Computed values

According to r²SCAN+rVV10, a shorted capacitor of polar (Pca21) ZrO2 (111) between Ru(0001) electrodes (6 cation planes thick, hcp Ru strained to fit the film, abrupt single-domain model, polarization counted from cubic fluorite, with 1/2 O added and 1/2 H added for each outermost cation at its top interface, polarized toward the top interface, at the interface that the polarization points toward) (remark: not checked against measurements; the film reconstructed here) has an areal density of contacts from the film's H to the electrode's Ru of 10.9 per nm², a shortest length of contacts from the film's H to the electrode's Ru of 1.66 Å, a mean length of contacts from the film's H to the electrode's Ru of 1.85 Å, an areal density of contacts from the film's O to the electrode's Ru of 15.3 per nm², a shortest length of contacts from the film's O to the electrode's Ru of 1.99 Å and a mean length of contacts from the film's O to the electrode's Ru of 2.13 Å.